DFT results

Fe5Ni2 (space group I4/mmm, tetragonal) by r²SCAN → mass per unit volume 8.17 g/cc, energy above the convex hull of competing phases 35 meV atom⁻¹, crystal binding energy relative to isolated atoms 4.70 eV per atom, total DOS at the Fermi energy 0.64 per eV per atom